| compound | symmetry | system | theory | remark | result |
|---|---|---|---|---|---|
| trigonal Li15Mg9Pd11AgSn12 | P3m1 | wavelength: 633, thickness: 10 | r2SCAN+rVV10, for the best-conducting or the mean polarisation | - | energy of the lowest-lying plasmon mode for the most conducting or the mean polarization 2.14 eV |
| trigonal Ti7Ge2N10 | P-3m1 | - | r2SCAN, for the best-conducting or the mean polarisation | - | energy of the lowest-lying plasmon mode for the most conducting or the mean polarization 2.12 eV |
| monoclinic Bi4In8Ga4O21 | Cm | wavelength: 633, thickness: 10 | PBEsol, for the best-conducting or the mean polarisation | - | energy of the lowest-lying plasmon mode for the most conducting or the mean polarization 1.74 eV; ħω at interband Im ε = 1 (best-conducting or mean polarization) 1.93 eV |
| tetragonal TmS2 | P4/nmm | - | r2SCAN+rVV10, for the best-conducting or the mean polarisation | - | energy of the lowest-lying plasmon mode for the most conducting or the mean polarization 2.62 eV |
| triclinic Ca6Ta7N14 | P-1 | - | r2SCAN, for the best-conducting or the mean polarisation | - | energy of the lowest-lying plasmon mode for the most conducting or the mean polarization 1.77 eV |
| hexagonal RaNbO3 | P63/mmc | - | r2SCAN, for the best-conducting or the mean polarisation | above a zero of ε1 at 0.71 eV that is too damped to count | energy of the lowest-lying plasmon mode for the most conducting or the mean polarization 1.84 eV |
| Hf4ZrN6 | Cmcm | - | r2SCAN, for the best-conducting or the mean polarisation | above a zero of ε1 at 2.03 eV that is too damped to count | energy of the lowest-lying plasmon mode for the most conducting or the mean polarization 15.16 eV |
| rhombohedral Ca2Th4P5 | R-3m | - | r2SCAN, for the best-conducting or the mean polarisation | - | energy of the lowest-lying plasmon mode for the most conducting or the mean polarization 1.64 eV |
| orthorhombic TiSBr | Pmmn | - | r2SCAN+rVV10, for the best-conducting or the mean polarisation | above a zero of ε1 at 0.83 eV that is too damped to count | energy of the lowest-lying plasmon mode for the most conducting or the mean polarization 20.83 eV |
| Mg3Zr4N7 | I4/mmm | - | r2SCAN+rVV10, for the best-conducting or the mean polarisation | - | energy of the lowest-lying plasmon mode for the most conducting or the mean polarization 1.60 eV |
| Ba3La2Ge2Se4 | R-3m | wavelength: 555, thickness: 200 | PBEsol, for the best-conducting or the mean polarisation | above a zero of ε1 at 1.22 eV that is too damped to count | energy of the lowest-lying plasmon mode for the most conducting or the mean polarization 11.07 eV |
| monoclinic ZrBi3N | P2/m | wavelength: 633, thickness: 10 | r2SCAN, for the best-conducting or the mean polarisation | above a zero of ε1 at 6.68 eV that is too damped to count | energy of the lowest-lying plasmon mode for the most conducting or the mean polarization 14.34 eV |